Simulation summary

Formula & Space group & Case & Theory & Remark & Result \\
\hline
Au3Ag7 & C2/m & - & r²SCAN & doubtful & mean density of states in a window of roughly ±0.2 eV centred on E$_F$ 0.222 states/eV per atom \\
monoclinic Sr$_3$NiAu & C2/m & - & PBEsol & - & mean density of states in a window of roughly ±0.2 eV centred on E$_F$ 0.921 states/eV per atom; modulus of rigidity (Hill average) 11.37 GPa; VRH Young's modulus 28.14 GPa; Poisson's ratio from the Hill-averaged bulk and shear moduli 0.237; longitudinal sound velocity v$_l$ (polycrystalline) 2.503 km/s; polycrystalline shear wave velocity 1.469 km/s \\
trigonal Pd$_2$CuAl$_3$ & P$\bar{3}$m1 & - & LDA & - & mean density of states in a window of roughly ±0.2 eV centred on E$_F$ 0.214 states/eV per atom \\
HfZr2STe5 & Cm & sheet, 1 layer & rev-vdW-DF2 & - & mean density of states in a window of roughly ±0.2 eV centred on E$_F$ 0.265 states/eV per atom \\
trigonal BaLaNi$_2$As$_2$(11$\bar{2}$0) slab & P$\bar{3}$m1 & film thickness 6.2 Å & r²SCAN & - & mean density of states in a window of roughly ±0.2 eV centred on E$_F$ 1.142 states/eV per atom \\
orthorhombic CaPtZn$_3$ & Cmcm & - & r²SCAN & - & mean density of states in a window of roughly ±0.2 eV centred on E$_F$ 0.334 states/eV per atom \\
AuBi$_2$As & - & film, in (11$\bar{2}$0) orientation,, thickness t ≈ 10 Å (ordered-cell indices) & r²SCAN & doubtful & mean density of states in a window of roughly ±0.2 eV centred on E$_F$ 0.347 states/eV per atom \\
tetragonal Au$_3$In$_4$Sn$_2$(100) slab & I$\bar{4}$m2 & film thickness 7.0 Å & HSE06 & doubtful & mean density of states in a window of roughly ±0.2 eV centred on E$_F$ 0.427 states/eV per atom \\